Calculated properties

tetragonal (P42/nmc) HfO2 with Gd on 6.25% of the cation sites and compensating vacancies on 1.56% of the O sites, clamped to the polar phase's (111) plane at +3% biaxial strain, in its own lowest orientation, one quasi-random Hf30Gd2O63 cell by LDA (remark: not checked against measurements; the tetragonal cell is distorted, and is tetragonal only on average; 4f levels left out) => computed band-gap energy (counting any defect levels) 4.20 eV
wurtzite ZnO (P63mc), Mn on Zn's site, charge +2, spin 3/2, about Cs symmetry, nucleus: O with 1 Mn at 1.77 Å and 3 Zn at 2.13 to 2.14 Å, 1.77 Å from the atom with the most spin by HSE06 => ¹⁷O hyperfine coupling (Axx + Ayy + Azz)/3 -1.81 MHz, ¹⁷O anisotropic HFCC A_aniso (A∥ = A_iso + 2A_aniso) 7.46 MHz, ¹⁷O quadrupolar coupling constant CQ -5.10 MHz, asymmetry of the EFG tensor 0.21, ∫(ρ↑ − ρ↓) dV over the atom's Voronoi cell -0.010 electrons, p-orbital spin population in the atom's PAW sphere -0.025 electrons
aqueous conversion of [NbO(OH)(H2O)4]²⁺ (distorted octahedral, singlet) to [Nb(OH)3(H2O)3]²⁺ (octahedral, singlet), equation balanced using liquid H2O by ωB97M-V/SMD//B3LYP-D4 with no outer waters (remark: not checked against measurements) => Gibbs energy change under standard-state conditions at 25 °C 7.7 kJ mol⁻¹
O vacancy in the vicinity of the a-SiO2/a-HfO2 interface, a-HfO2 side, 5.5 Å from interface 1, site with 3 Hf nearest neighbors by r2SCAN (remark: one site in one model; a lower structure may be missing; the same calculation in HSE06 missed its lab check) => effective correlation energy U_eff at charge state +1 0.69 eV
c-Si, Sc interstitial, charge +1, spin 1, about C3v symmetry, nucleus: Si with 4 Si at 2.35 to 2.36 Å, 4.53 Å from the atom with the most spin, mean of 6 alike by HSE06 (remark: the ground state is unsure) => ∫(ρ↑ − ρ↓) dV over the atom's Voronoi cell 0.011 electrons, s-orbital spin population in the atom's PAW sphere 0.003 electrons, integrated d spin density inside the atomic PAW sphere 0.001 electrons
SiC (P6_3mc), B_Si at the Si core of the basal-plane 90° Shockley partial dislocation, 4H polytype, Burgers vector 1/3⟨1-100⟩, line along ⟨11-20⟩, glide plane (0001), core structure: glide set, with the double-period reconstruction, one defect per 12.3 Å of line by HSE06 on r2SCAN geometries (remark: not checked against measurements) => stable q (core site, EF − EV = Eg/2) 1 e, equilibrium charge state q in the bulk for EF = E_VBM + Eg/2 -1 e, ε(+1/-1) − E_VBM,bulk at the core 1.76 eV, (0/-1) transition level above the bulk valence band maximum for the defect in bulk material 0.15 eV
Ir (Fm-3m), P hopping between interstitial positions by PBEsol + harmonic transition-state theory on rescaled r2SCAN geometries and vibrations (remark: not checked against measurements; the small cell strains the interstitial, raising its energy; the small cell strains the saddle, raising its energy; most of the impurity would be trapped at vacancies, so a measured diffusivity would be lower) => log10 of the diffusion coefficient in m²/s at 100 °C -37.1, log10 of the diffusion coefficient in m²/s at 400 °C -23.3, log10 of the diffusion coefficient in m²/s at 800 °C -16.9, diffusion activation energy Q (from the slope of the Arrhenius plot at 400 °C) 2.30 eV, log10 D0 (D0 in m²/s, T = 400 °C) -6.1
polar orthorhombic (Pca21) Hf0.5Zr0.5O2 with Sr on 6.25% of the cation sites and compensating vacancies on 3.12% of the O sites, Hf15Zr15Sr2O62 SQS (one configuration), (111) film, in-plane strain +2% biaxial, single domain, long axis labelled 1, polarization axis labelled 3 with its sense taken from the fluorite parent by r2SCAN (remark: not checked against measurements; the polar phase is strongly distorted) => elastic modulus C11 250 GPa, elastic modulus C22 344 GPa, elastic modulus C33 355 GPa, elastic modulus C23 98 GPa, elastic modulus C13 66 GPa, elastic modulus C12 78 GPa
short-circuited Pt(001)/PbTiO3(001)/Pt(001) capacitor with a tetragonal P4mm film, 17 cation planes thick, ending in TiO2, fcc Pt strained to fit the film, abrupt single-domain model, planes counted from the interface that the polarization points away from by r2SCAN+rVV10 (remark: not checked against measurements) => average cation Bader charge in cation layer 1 2.23 e, average cation Bader charge in cation layer 2 1.44 e, average cation Bader charge in cation layer 3 2.29 e, average cation Bader charge in cation layer 4 1.43 e, average cation Bader charge in cation layer 5 2.29 e, average cation Bader charge in cation layer 6 1.43 e
Hf2PbC MAX phase, J ⟂ [-12-10] within the (10-11) surface plane, single crystal, Fuchs-Sondheimer-type diffuse surfaces with p = 0 by r2SCAN + a Boltzmann size-effect model (remark: not checked against measurements; its bulk resistivity comes from a calculation that missed its lab check) => 295 K resistivity of a square nanowire, 5 nm × 5 nm cross-section 131 μΩ cm, 295 K resistivity of a square nanowire, 10 nm × 10 nm cross-section 90.3 μΩ cm, 295 K resistivity of a square nanowire, 20 nm × 20 nm cross-section 69.9 μΩ cm
adlayer of chd on Al-terminated RuAl(100), 1.61 nm² cell, chd: 1,3-cyclohexadiene by optB88-vdW//rev-vdW-DF2 (remark: not checked against measurements; a forced packing, past saturation) => average E_ads at 3.1 adsorbates/nm², negative for exothermic adsorption -1.36 eV, average E_ads at 4.3 adsorbates/nm², negative for exothermic adsorption -0.57 eV, average E_ads at 5.0 adsorbates/nm², negative for exothermic adsorption -0.17 eV, average E_ads at 5.6 adsorbates/nm², negative for exothermic adsorption 0.26 eV
CHC-covered Si-terminated MnP-type RhSi(011) (cell setting b < a < c), supercell area of 1.58 nm² by rev-vdW-DF2 (remark: not checked against measurements) => average formation energy per adsorbate with respect to CH4 and H2 gases, 0.6 adsorbates/nm² 3.32 eV, average formation energy per adsorbate with respect to CH4 and H2 gases, 2.5 adsorbates/nm² 3.30 eV, average formation energy per adsorbate with respect to CH4 and H2 gases, 3.2 adsorbates/nm² 3.46 eV, average formation energy per adsorbate with respect to CH4 and H2 gases, 8.8 adsorbates/nm² 3.90 eV, average formation energy per adsorbate with respect to CH4 and H2 gases, 10.1 adsorbates/nm² 3.95 eV
TaAs (I4_1md), isolated [110] nanowire with a diameter of 0.95 nm, made, 20 atoms per unit cell, composition Ta10As10 by RPBE on rescaled r2SCAN geometries (remark: partly reconstructed from the ideal cut) => smearing-broadened DOS(EF) for an in-gap Fermi level 0.478 states/(eV atom)
reaction Ni(EtCp)* → Ni* + (EtCp)* on Al/Ni-terminated NiAl(110) by optB88-vdW//rev-vdW-DF2 (remark: this method puts whole depositions too far uphill) => ΔE of reaction with adsorbates at infinite separation 1.55 eV
amorphous In-Ga oxide (In:Ga = 3:1), O atom (bonded to 1 In and 2 Ga; 2.98 Å from the defect) at an O vacancy (charge +2; the missing O was bonded to 1 In and 2 Ga; nearest metals Ga at 2.0 Å, Ga at 2.1 Å, In at 2.2 Å, Ga at 3.2 Å and In at 3.2 Å) by r2SCAN (remark: not checked against measurements; a learned potential made the glass; without the cell's charged background, about 0.2 eV higher per unit of positive charge; with the core hole its sign may differ) => initial-state O 1s binding energy relative to the average for oxygen in the defect-free film -0.08 eV, initial-state contribution to the O 1s binding energy shift, referenced to the same atom with no defect present 0.05 eV
wurtzite-structure AlN containing 33.3 at.% magnesium and 16.7 at.% vanadium relative to total cations, zero stress, one Al24Mg16V8N48 special quasirandom structure (SQS) by LDA (remark: the same calculation in HSE06 missed its lab check) => computed band-gap energy (counting any defect levels) 0.59 eV